Relaxed structures from a DFT study of Rh(CH2CHCH2)(CO)2 adsorbed on Al/Rh-terminated RhAl(110) precovered with 2.0 CH3CH(CH2)CH3 per nm²

They can include metastable forms and reference structures, such as a clean host or a free molecule. Learned potentials proposed many of the starting structures, and made any amorphous part.

A slab (Al32C13H23O2Rh33), relaxed in rev-vdW-DF2 with the first 32 atoms held:
103
Lattice="10.3569 0 0 -3.4523 9.7646 0 0 0 25" pbc="T T F"
Rh 0.863 1.221 6
Al 3.452 1.221 6
Rh 6.042 1.221 6
Al 8.631 1.221 6
Al 0 3.662 6
Rh 2.589 3.662 6
Al 5.178 3.662 6
Rh 7.768 3.662 6
Rh -0.863 6.103 6
Al 1.726 6.103 6
Rh 4.315 6.103 6
Al 6.905 6.103 6
Al -1.726 8.544 6
Rh 0.863 8.544 6
Al 3.452 8.544 6
Rh 6.042 8.544 6
Al 0 0 8.114
Rh 2.589 0 8.114
Al 5.178 0 8.114
Rh 7.768 0 8.114
Rh -0.863 2.441 8.114
Al 1.726 2.441 8.114
Rh 4.315 2.441 8.114
Al 6.905 2.441 8.114
Al -1.726 4.882 8.114
Rh 0.863 4.882 8.114
Al 3.452 4.882 8.114
Rh 6.042 4.882 8.114
Rh -2.589 7.324 8.114
Al 0 7.324 8.114
Rh 2.589 7.324 8.114
Al 5.179 7.324 8.114
Rh 0.874 1.198 10.181
Rh 6.027 1.238 10.212
Al 8.623 1.215 10.248
Al 0.001 3.656 10.245
Rh 2.591 3.658 10.2
Al 5.178 3.671 10.242
Rh 7.762 3.67 10.182
Rh -0.837 6.09 10.214
Rh 4.316 6.107 10.193
Al 6.914 6.107 10.243
Rh 6.048 8.543 10.182
Rh 0.839 8.559 10.201
Al 3.446 1.205 10.282
Al 1.732 6.111 10.253
Al -1.724 8.533 10.302
Al 3.447 8.558 10.259
Rh 9.474 2.429 12.228
Rh 6.061 4.881 12.245
Al 1.677 2.368 12.279
Al 3.481 4.944 12.34
Rh 2.574 7.353 12.258
Al 5.192 0.026 12.394
Al 6.927 2.42 12.381
Rh 4.38 2.459 12.389
Al -1.696 4.875 12.369
Rh 0.848 4.916 12.403
Al -0.035 7.335 12.389
Rh 7.711 7.251 12.38
Al 5.17 7.362 12.354
Al 6.893 9.723 12.351
Rh -0.842 9.761 12.427
Rh 4.318 9.758 12.386
Rh 2.502 3.528 14.184
H 6.322 5.148 14.309
C 4.399 2.806 14.396
H 2.49 7.638 14.394
C 1.012 4.858 14.467
C 2.371 0.328 14.626
C 7.646 6.903 14.552
C 4.318 9.763 14.597
H 0.555 1.538 14.84
H 5.667 0.394 14.911
H 8.177 0.987 14.861
H -1.674 6.915 14.924
H 7.169 7.828 14.911
H 5.069 9.028 14.937
H -1.611 9.173 14.908
H 3.388 0.304 15.044
H 8.565 4.261 14.983
C 1.622 1.502 15.117
C 6.898 5.68 15.13
O 5.137 2.776 15.32
O 0.581 5.441 15.399
C 2.528 8.097 15.416
C 3.01 9.54 15.372
C 7.845 4.644 15.728
H 5.138 6.825 15.688
H 1.514 8.014 15.836
H 3.196 7.46 16.016
C 2.041 2.409 16.091
H 7.286 3.783 16.121
C 5.841 6.112 16.143
H 8.435 5.092 16.543
H 5.265 5.252 16.517
H 2.986 2.252 16.615
H 1.303 3.034 16.597
C 6.635 0.286 16.814
H 6.9 1.352 16.828
H 6.32 6.613 17.002
H 3.982 9.487 17.324
H 5.706 0.157 17.393

A slab (Al32C13H23O2Rh33), relaxed in rev-vdW-DF2 with the first 32 atoms held:
103
Lattice="10.3569 0 0 -3.4523 9.7646 0 0 0 25" pbc="T T F"
Rh 0.863 1.221 6
Al 3.452 1.221 6
Rh 6.042 1.221 6
Al 8.631 1.221 6
Al 0 3.662 6
Rh 2.589 3.662 6
Al 5.178 3.662 6
Rh 7.768 3.662 6
Rh -0.863 6.103 6
Al 1.726 6.103 6
Rh 4.315 6.103 6
Al 6.905 6.103 6
Al -1.726 8.544 6
Rh 0.863 8.544 6
Al 3.452 8.544 6
Rh 6.042 8.544 6
Al 0 0 8.114
Rh 2.589 0 8.114
Al 5.178 0 8.114
Rh 7.768 0 8.114
Rh -0.863 2.441 8.114
Al 1.726 2.441 8.114
Rh 4.315 2.441 8.114
Al 6.905 2.441 8.114
Al -1.726 4.882 8.114
Rh 0.863 4.882 8.114
Al 3.452 4.882 8.114
Rh 6.042 4.882 8.114
Rh -2.589 7.324 8.114
Al 0 7.324 8.114
Rh 2.589 7.324 8.114
Al 5.179 7.324 8.114
Rh 0.867 1.201 10.175
Rh 6.027 1.237 10.206
Rh 2.595 3.653 10.194
Al 5.179 3.672 10.234
Rh 7.768 3.684 10.203
Rh -0.836 6.071 10.249
Al 1.729 6.102 10.248
Rh 4.303 6.113 10.182
Al 6.918 6.103 10.227
Rh 6.035 8.549 10.183
Rh 0.841 8.56 10.192
Al 3.445 1.202 10.28
Al 8.617 1.23 10.251
Al -0.005 3.662 10.255
Al -1.731 8.527 10.284
Al 3.443 8.561 10.252
Rh 9.464 2.453 12.237
Rh 6.012 4.91 12.212
Al 1.672 2.361 12.26
Al 3.478 4.928 12.349
Al -0.004 7.341 12.345
Rh 7.653 7.317 12.283
Rh 2.573 7.353 12.253
Al 5.136 7.37 12.349
Al 6.871 9.751 12.344
Al 5.184 0.019 12.394
Rh 7.747 0.011 12.384
Rh 4.383 2.44 12.382
Al 6.922 2.446 12.364
Rh 0.877 4.897 12.41
Rh -0.86 9.735 12.409
Al -1.69 4.924 12.6
Rh 2.523 3.453 14.181
C 8.09 6.026 14.311
H 7.68 7.085 14.282
H 2.601 7.505 14.344
C 4.388 2.653 14.407
C 1.045 4.791 14.472
C 2.281 0.225 14.617
H 6.281 4.851 14.616
C 4.41 9.734 14.591
H 0.509 1.498 14.818
H -1.295 6.169 14.811
H 8.144 0.999 14.853
H -1.751 9.09 14.877
H 5.265 9.102 14.893
H 3.285 0.145 15.059
H 5.755 0.123 15.062
C 1.57 1.425 15.105
H 8.248 3.359 15.083
C 7.128 5.237 15.231
O 5.106 2.518 15.336
O 0.648 5.345 15.439
C 2.863 7.842 15.384
C 3.188 9.327 15.424
H 3.718 7.226 15.708
C 7.849 4.043 15.856
H 6.016 7.002 15.872
H 1.994 7.588 16.009
C 2.012 2.325 16.074
C 6.537 6.138 16.316
H 7.172 3.467 16.501
H 8.704 4.39 16.457
H 2.947 2.141 16.606
H 1.289 2.972 16.572
H 5.816 5.591 16.945
C 3.418 9.751 16.886
H 7.042 1.069 16.959
H 7.337 6.527 16.968
H 4.298 9.233 17.302
H 2.547 9.499 17.513

A slab (Al32C13H23O2Rh33), relaxed in rev-vdW-DF2 with the first 32 atoms held:
103
Lattice="10.3569 0 0 -3.4523 9.7646 0 0 0 25" pbc="T T F"
Rh 0.863 1.221 6
Al 3.452 1.221 6
Rh 6.042 1.221 6
Al 8.631 1.221 6
Al 0 3.662 6
Rh 2.589 3.662 6
Al 5.178 3.662 6
Rh 7.768 3.662 6
Rh -0.863 6.103 6
Al 1.726 6.103 6
Rh 4.315 6.103 6
Al 6.905 6.103 6
Al -1.726 8.544 6
Rh 0.863 8.544 6
Al 3.452 8.544 6
Rh 6.042 8.544 6
Al 0 0 8.114
Rh 2.589 0 8.114
Al 5.178 0 8.114
Rh 7.768 0 8.114
Rh -0.863 2.441 8.114
Al 1.726 2.441 8.114
Rh 4.315 2.441 8.114
Al 6.905 2.441 8.114
Al -1.726 4.882 8.114
Rh 0.863 4.882 8.114
Al 3.452 4.882 8.114
Rh 6.042 4.882 8.114
Rh -2.589 7.324 8.114
Al 0 7.324 8.114
Rh 2.589 7.324 8.114
Al 5.179 7.324 8.114
Rh 0.894 1.201 10.213
Rh 6.06 1.209 10.196
Al -0.005 3.663 10.224
Rh 2.593 3.661 10.165
Al 5.173 3.655 10.245
Rh 7.756 3.671 10.187
Rh -0.904 6.139 10.207
Al 1.727 6.107 10.222
Rh 4.34 6.091 10.179
Al -1.735 8.545 10.249
Rh 6.049 8.534 10.217
Rh 0.819 8.572 10.215
Al 3.454 1.227 10.253
Al 8.627 1.227 10.266
Al 6.889 6.093 10.298
Al 3.454 8.551 10.258
Rh 4.281 2.429 12.238
Rh -0.867 2.48 12.248
Rh 0.855 4.878 12.216
Rh 2.595 7.328 12.22
Al 10.274 0.041 12.348
Rh 5.943 4.807 12.348
Al 5.186 0.006 12.37
Rh 7.755 0.04 12.417
Al 1.708 2.504 12.386
Al 6.9 2.471 12.432
Al -1.725 4.886 12.354
Al 3.398 4.902 12.384
Al 0.07 7.271 12.371
Al 5.133 7.311 12.377
Rh 2.526 0.041 12.469
Rh 7.715 7.351 12.463
C 2.451 0.261 14.42
H 9.427 2.318 14.445
C 6.243 3.867 14.376
C 7.53 7.309 14.422
H 6.928 2.987 14.483
Rh -0.836 7.936 14.542
H 4.292 2.921 14.602
C 4.419 9.689 14.624
H 6.827 4.663 14.868
H 3.971 5.445 14.865
H 4.224 8.631 14.858
H 6.984 0.478 14.972
H 6.551 9.684 15.016
C 4.991 3.53 15.223
H 1.399 6.418 15.206
O 2.314 0.985 15.344
O 6.822 7.108 15.347
C 9.09 0.385 15.437
C 9.316 1.891 15.473
C 4.25 4.776 15.697
H -0.768 5.286 15.681
H 1.656 8.851 15.692
C 0.63 6.941 15.783
H 8.469 2.412 15.948
H -0.121 2.144 16.021
C -0.615 6.316 16.012
C 0.751 8.33 16.012
H 5.833 1.723 16.132
H 3.33 4.502 16.237
C 5.367 2.672 16.438
H 4.89 5.368 16.373
H -1.274 6.667 16.811
H 0.178 8.813 16.81
H 5.385 8.544 16.907
C 5.499 9.636 16.882
H 4.477 2.432 17.039
H 6.084 3.209 17.083
H 8.066 0.324 17.361
H 9.835 0.141 17.481

A slab (Al32C13H23O2Rh33), relaxed in rev-vdW-DF2 with the first 32 atoms held:
103
Lattice="10.3569 0 0 -3.4523 9.7646 0 0 0 25" pbc="T T F"
Rh 0.863 1.221 6
Al 3.452 1.221 6
Rh 6.042 1.221 6
Al 8.631 1.221 6
Al 0 3.662 6
Rh 2.589 3.662 6
Al 5.178 3.662 6
Rh 7.768 3.662 6
Rh -0.863 6.103 6
Al 1.726 6.103 6
Rh 4.315 6.103 6
Al 6.905 6.103 6
Al -1.726 8.544 6
Rh 0.863 8.544 6
Al 3.452 8.544 6
Rh 6.042 8.544 6
Al 0 0 8.114
Rh 2.589 0 8.114
Al 5.178 0 8.114
Rh 7.768 0 8.114
Rh -0.863 2.441 8.114
Al 1.726 2.441 8.114
Rh 4.315 2.441 8.114
Al 6.905 2.441 8.114
Al -1.726 4.882 8.114
Rh 0.863 4.882 8.114
Al 3.452 4.882 8.114
Rh 6.042 4.882 8.114
Rh -2.589 7.324 8.114
Al 0 7.324 8.114
Rh 2.589 7.324 8.114
Al 5.179 7.324 8.114
Rh 0.9 1.189 10.229
Rh 6.06 1.209 10.209
Al 8.643 1.231 10.249
Rh 2.563 3.672 10.2
Rh 7.739 3.676 10.173
Rh -0.849 6.078 10.17
Rh 4.291 6.122 10.201
Al 6.893 6.102 10.237
Al -1.725 8.539 10.242
Rh 0.868 8.542 10.201
Rh 6.033 8.561 10.182
Al 3.462 1.225 10.262
Al 0.003 3.652 10.257
Al 5.167 3.67 10.26
Al 1.72 6.087 10.28
Al 3.465 8.572 10.273
Rh -0.87 2.469 12.228
Rh 7.743 7.321 12.203
Rh 4.305 2.466 12.26
Al 8.61 4.863 12.343
Al -0.06 7.247 12.261
Al 5.191 7.325 12.326
Rh 2.562 0.017 12.428
Al 5.222 0.058 12.365
Rh 7.825 0.097 12.359
Al 1.707 2.451 12.414
Al 6.908 2.493 12.391
Rh 0.862 4.858 12.41
Al 3.461 4.889 12.384
Rh 6.046 4.904 12.376
Rh 2.648 7.324 12.38
Al 6.883 9.761 12.45
Rh 0.793 8.34 14.186
C 2.616 7.412 14.4
H 6.553 9.584 14.443
C 5.432 9.671 14.358
H 4.394 2.783 14.452
C -0.705 9.664 14.486
C 0.477 5.112 14.609
C 5.972 5.213 14.556
H 5.12 8.668 14.7
H 6.89 5.779 14.777
H 5.141 5.886 14.822
H -1.255 6.441 14.78
H -0.139 4.235 14.866
H 8.551 1.956 14.986
H 6.318 0.753 15.117
H 1.469 4.991 15.066
C -0.201 6.338 15.083
H 6.702 3.281 15.195
O 3.285 7.15 15.34
O 2.296 0.445 15.431
C 8.484 0.945 15.433
C 4.567 3.267 15.447
C 5.906 3.994 15.48
H 3.731 3.967 15.618
C 7.06 0.707 15.932
C 0.243 7.221 16.068
H 4.505 2.465 16.198
H 0.127 1.131 16.31
H 3.532 9.476 16.397
C 9.457 0.889 16.618
H 1.166 7.015 16.614
H -0.477 7.875 16.562
H 6.783 1.454 16.69
C 6.198 4.463 16.919
H 7.187 4.941 16.985
H 6.011 9.645 17.064
H 5.444 5.199 17.243
H 9.156 1.601 17.402
H 6.176 3.62 17.627

A slab (Al32C13H23O2Rh33), relaxed in rev-vdW-DF2 with the first 32 atoms held:
103
Lattice="10.3569 0 0 -3.4523 9.7646 0 0 0 32.5" pbc="T T F"
Rh 0.863 1.221 6
Al 3.452 1.221 6
Rh 6.042 1.221 6
Al 8.631 1.221 6
Al 0 3.662 6
Rh 2.589 3.662 6
Al 5.178 3.662 6
Rh 7.768 3.662 6
Rh -0.863 6.103 6
Al 1.726 6.103 6
Rh 4.315 6.103 6
Al 6.905 6.103 6
Al -1.726 8.544 6
Rh 0.863 8.544 6
Al 3.452 8.544 6
Rh 6.042 8.544 6
Al 0 0 8.114
Rh 2.589 0 8.114
Al 5.178 0 8.114
Rh 7.768 0 8.114
Rh -0.863 2.441 8.114
Al 1.726 2.441 8.114
Rh 4.315 2.441 8.114
Al 6.905 2.441 8.114
Al -1.726 4.882 8.114
Rh 0.863 4.882 8.114
Al 3.452 4.882 8.114
Rh 6.042 4.882 8.114
Rh -2.589 7.324 8.114
Al 0 7.324 8.114
Rh 2.589 7.324 8.114
Al 5.179 7.324 8.114
Rh 0.855 1.226 10.193
Al 3.459 1.223 10.241
Rh 6.069 1.201 10.181
Rh 2.57 3.679 10.178
Al 5.176 3.658 10.239
Rh 7.774 3.657 10.195
Rh -0.837 6.089 10.179
Rh 4.307 6.108 10.194
Al 6.905 6.109 10.241
Al -1.728 8.54 10.24
Rh 0.869 8.54 10.196
Rh 6.017 8.562 10.18
Al 8.627 1.215 10.283
Al -0.001 3.663 10.269
Al 1.724 6.103 10.283
Al 3.45 8.539 10.282
Rh 4.319 2.449 12.228
Rh 6.033 4.882 12.248
Rh -2.593 7.334 12.23
Rh -0.865 9.761 12.25
Rh -0.863 2.44 12.285
Rh 2.582 7.315 12.295
Al 5.173 0.029 12.404
Al 1.772 2.439 12.379
Al 6.88 2.435 12.41
Rh 0.82 4.848 12.388
Al 3.44 4.861 12.412
Al 8.607 4.925 12.386
Al -0.022 7.308 12.421
Al 5.2 7.332 12.414
Al 6.902 9.742 12.407
Rh 4.302 9.757 12.404
H -0.556 2.854 14.313
H 2.637 7.544 14.444
C 7.844 0.034 14.608
C 0.864 4.535 14.567
H 8.133 1.071 14.839
H 1.893 4.283 14.865
H 5.24 9.171 14.933
H 0.655 5.527 14.995
H 5.724 0.19 15.053
C -0.117 3.489 15.149
H 8.538 4.87 15.19
C 3.164 9.426 15.448
H 1.416 1.981 15.546
C 2.87 7.931 15.47
C -1.303 4.149 15.848
H 3.74 7.358 15.833
C 0.599 2.502 16.073
H 2.002 7.69 16.102
H 8.309 3.405 16.172
H -0.095 1.738 16.46
H -0.958 4.702 16.737
C 6.825 0.158 16.891
H 6.974 1.249 16.912
H 1.039 3.039 16.929
H 4.261 9.446 17.337
H 2.503 9.684 17.524
H 8.774 1.414 19.078
O -0.821 5.119 19.91
H -0.064 1.032 20.058
C 9.214 1.217 20.055
C -0.965 4.204 20.598
H 7.327 0.631 20.941
C 8.407 0.71 21.097
Rh 9.14 2.691 21.679
C 8.919 0.628 22.409
H 9.979 0.412 22.57
H 8.256 0.375 23.236
C 9.051 3.577 23.335
O -1.361 4.123 24.349

A slab (Al32C13H23O2Rh33), relaxed in rev-vdW-DF2 with the first 32 atoms held:
103
Lattice="10.3569 0 0 -3.4523 9.7646 0 0 0 32.5" pbc="T T F"
Rh 0.863 1.221 6
Al 3.452 1.221 6
Rh 6.042 1.221 6
Al 8.631 1.221 6
Al 0 3.662 6
Rh 2.589 3.662 6
Al 5.178 3.662 6
Rh 7.768 3.662 6
Rh -0.863 6.103 6
Al 1.726 6.103 6
Rh 4.315 6.103 6
Al 6.905 6.103 6
Al -1.726 8.544 6
Rh 0.863 8.544 6
Al 3.452 8.544 6
Rh 6.042 8.544 6
Al 0 0 8.114
Rh 2.589 0 8.114
Al 5.178 0 8.114
Rh 7.768 0 8.114
Rh -0.863 2.441 8.114
Al 1.726 2.441 8.114
Rh 4.315 2.441 8.114
Al 6.905 2.441 8.114
Al -1.726 4.882 8.114
Rh 0.863 4.882 8.114
Al 3.452 4.882 8.114
Rh 6.042 4.882 8.114
Rh -2.589 7.324 8.114
Al 0 7.324 8.114
Rh 2.589 7.324 8.114
Al 5.179 7.324 8.114
Rh 0.851 1.232 10.189
Rh 6.029 1.232 10.189
Rh 2.612 3.647 10.184
Rh 7.791 3.647 10.183
Rh -0.869 6.104 10.183
Al 1.725 6.101 10.243
Rh 4.31 6.104 10.183
Al 6.903 6.1 10.243
Rh 0.858 8.546 10.188
Rh 6.037 8.545 10.187
Al 3.452 1.219 10.271
Al 8.63 1.218 10.271
Al 0.004 3.667 10.273
Al 5.182 3.667 10.273
Al -1.727 8.543 10.251
Al 3.451 8.544 10.251
Rh 0.877 4.901 12.247
Rh 6.055 4.9 12.248
Rh 2.58 7.321 12.256
Rh 7.757 7.32 12.255
Rh -0.876 9.763 12.27
Rh 4.302 9.763 12.269
Rh -0.859 2.437 12.397
Rh 4.317 2.434 12.398
Al 1.732 2.467 12.371
Al 6.911 2.466 12.371
Al -1.727 4.884 12.42
Al 3.452 4.885 12.42
Al -0.008 7.313 12.433
Al 5.169 7.313 12.435
Al 1.723 9.76 12.386
Al 6.9 9.76 12.386
H 2.549 0.285 14.416
H 7.729 0.327 14.444
C -0.792 2.5 14.597
C 4.38 2.477 14.598
H -0.428 3.512 14.83
H 4.718 3.497 14.838
H 0.001 1.807 14.931
H 5.192 1.805 14.927
H 2.261 2.712 15.012
H 7.445 2.774 14.988
C 2.789 0.666 15.443
C 3.128 2.151 15.421
C 8.302 2.212 15.417
C 7.945 0.731 15.466
H 3.639 0.068 15.811
H 8.781 0.136 15.871
H 1.912 0.446 16.071
H 7.05 0.538 16.079
H 8.703 3.819 16.85
C 3.333 2.645 16.865
C 8.499 2.738 16.85
H 3.522 3.728 16.889
H 4.198 2.139 17.324
H 9.353 2.231 17.331
H 2.448 2.435 17.486
H 7.605 2.557 17.467
O -1.121 7.427 18.843
C -0.707 7.335 19.915
H 2.531 7.09 20.234
H 1.915 5.576 21.098
C 2.038 6.664 21.107
Rh -0.017 7.212 21.659
C 2.058 7.361 22.332
H 2.469 8.375 22.358
C -1.609 7.617 22.569
O -2.584 7.884 23.126
C 1.269 6.915 23.414
H 1.099 5.844 23.56
H 1.178 7.534 24.305

A slab (Al32C8H18Rh32), relaxed in rev-vdW-DF2 with the first 32 atoms held:
90
Lattice="10.3569 0 0 -3.4523 9.7646 0 0 0 25" pbc="T T F"
Rh 0.863 1.221 6
Al 3.452 1.221 6
Rh 6.042 1.221 6
Al 8.631 1.221 6
Al 0 3.662 6
Rh 2.589 3.662 6
Al 5.178 3.662 6
Rh 7.768 3.662 6
Rh -0.863 6.103 6
Al 1.726 6.103 6
Rh 4.315 6.103 6
Al 6.905 6.103 6
Al -1.726 8.544 6
Rh 0.863 8.544 6
Al 3.452 8.544 6
Rh 6.042 8.544 6
Al 0 0 8.114
Rh 2.589 0 8.114
Al 5.178 0 8.114
Rh 7.768 0 8.114
Rh -0.863 2.441 8.114
Al 1.726 2.441 8.114
Rh 4.315 2.441 8.114
Al 6.905 2.441 8.114
Al -1.726 4.882 8.114
Rh 0.863 4.882 8.114
Al 3.452 4.882 8.114
Rh 6.042 4.882 8.114
Rh -2.589 7.324 8.114
Al 0 7.324 8.114
Rh 2.589 7.324 8.114
Al 5.179 7.324 8.114
Rh 0.862 1.219 10.185
Al 3.45 1.223 10.238
Rh 6.063 1.21 10.181
Al -0.002 3.663 10.246
Rh 2.587 3.655 10.171
Al 5.167 3.655 10.243
Rh 7.762 3.681 10.218
Rh -0.878 6.103 10.21
Al 1.72 6.099 10.234
Rh 4.301 6.111 10.185
Al 6.904 6.099 10.245
Rh 0.867 8.549 10.183
Rh 6.042 8.553 10.196
Al 8.63 1.229 10.269
Al -1.735 8.539 10.264
Al 3.45 8.552 10.267
Rh 4.298 2.428 12.245
Rh 0.872 4.891 12.232
Rh 5.959 4.907 12.24
Rh 2.595 0.006 12.254
Rh -0.87 2.464 12.254
Al -0.005 7.337 12.341
Rh 2.572 7.324 12.268
Rh 7.665 7.318 12.3
Al -0.004 0.01 12.396
Al 5.176 0.035 12.416
Rh 7.743 0.011 12.393
Al 1.72 2.45 12.438
Al 6.876 2.443 12.383
Al 3.418 4.853 12.409
Al 5.131 7.371 12.36
Al -1.687 4.901 12.568
C 8.128 5.944 14.307
H -2.469 7.056 14.305
H 2.543 7.608 14.397
H 6.198 4.94 14.475
C 4.456 9.716 14.594
H 8.284 0.954 14.842
H -1.253 5.944 14.833
H 5.261 9.017 14.882
H 8.01 3.285 15.047
H 5.825 0.272 15.103
C 7.04 5.244 15.153
C 2.796 7.952 15.433
C 3.222 9.414 15.454
H 6.038 7.09 15.74
C 7.583 3.972 15.798
H 3.602 7.294 15.796
H 1.898 7.774 16.045
C 6.452 6.183 16.207
H 6.791 3.437 16.345
H 8.389 4.218 16.51
H 5.647 5.694 16.779
C 6.964 0.06 16.91
H 7.235 6.497 16.916
H 7.232 1.124 16.977
H 4.353 9.238 17.314
H 2.635 9.649 17.554
